Simulation summary

1. InPd4Sb3 in Imm2, (010) surface, 5.6 Å film: PBEsol surface energy per unit area 1.25 J/m²